At the LDA on PBEsol geometries level, Ni48Al12C40 in the amorphous state (melt-quench model) (remark: some light atoms bonded to each other; not fully relaxed; a learned potential made the glass) shows a DOS at EF of 0.41 states/(eV atom).
According to LDA on PBEsol geometries, Sb randomly substituted for Rh in rhodium metal (No. 225) (12.0 defects per 100 lattice sites) has a DOS at EF of 1.2 states/(eV atom).
At the r²SCAN level, a self-supporting film (orientation (10-11), thickness 0.78 nm) of tantalum disilicide (No. 180) (20-layer slab, Si-terminated on both sides, outermost Si–Si interlayer spacing 0.67 Å before relaxation) shows a DOS at EF of 0.455 states/(eV atom).
At the r2SCAN on rescaled PBEsol geometries level, a free-standing wire, 0.83 nm across and running along [111], of cobalt (No. 225) (31 atoms per unit cell) (remark: a lower magnetic state may have been missed) shows a DOS at EF of 0.737 states/(eV atom).
At the r²SCAN level, a free-standing wire, 0.48 nm across and running along [110], of osmium monosilicide (No. 221) (6-atom Os3Si3 repeat unit) (remark: partly reconstructed from the ideal cut; another spin state competes) shows a smeared DOS at EF (Fermi level inside the gap) of 0.179 states/(eV atom).
At the PBEsol level, oxygen atoms inserted at random interstitial positions in vanadium disilicide (No. 180) (12.2 defects per 100 lattice sites, initialized ferromagnetically) (remark: the interstitials may not be on their most stable site) shows a DOS at EF of 0.45 states/(eV atom).
According to RPBE on rescaled r2SCAN geometries, a self-supporting film (orientation (110), thickness 1.18 nm) of hafnium disilicide (No. 63) (20-layer slab, Si-terminated on both sides, outermost Si–Si interlayer spacing 0.38 Å before relaxation) has a DOS at EF of 0.302 states/(eV atom).
According to PBEsol, Ti randomly substituted for W in tungsten (No. 229) (12.0 defects per 100 lattice sites) has a DOS at EF of 0.39 states/(eV atom).